RPBE ΔSCF on r²SCAN+rVV10 geometries predicts that a surface Ta atom (bonded to 5 N, and to N of the adsorbate; 0.6 Å below the adsorbate-free surface's top heavy atom; one of 2 alike) beside intact adsorbed SiH2(NHtBu)2 on bare cubic TaN(100), distorted (coverage 0.65 per nm²) (remark: its lab check passed, but had no case like this; the thin slab distorts; the surface is metastable, as it has a lower form; the slab is probably too thin, so it may be 0.4 eV off; its calibration, in a metal, may not carry over) has a Ta 4f7/2 core-level binding energy relative to E_F (calibrated against one experimental peak) of 23.65 eV.
r²SCAN ΔSCF on r²SCAN+rVV10 geometries gives a surface Ta atom (bonded to 10 Ta, and to Cl and W of the adsorbate; 0.2 Å above the adsorbate-free surface's top heavy atom) beside reacted WCl5 (split into ClW (on Ta) and 4 × Cl (on Ta)) on pristine Ta(110) (coverage 0.81 per nm²) (remark: its lab check passed, but had no case like this; other products may be lower) a Ta 4f7/2 core-level binding energy relative to E_F (calibrated against one experimental peak) of 22.25 eV, a XPS chemical shift of Ta 4f7/2 from the substrate component of 0.69 eV, an initial-state part of BE(Ta 4f7/2) − BE(substrate Ta 4f7/2) of 0.74 eV and a core-hole screening contribution to the Ta 4f7/2 BE shift relative to the substrate signal of -0.05 eV.